Formula; Space group; Method; Energy of formation [eV/atom]
V3TeSe5; Cm; rVV10; -0.59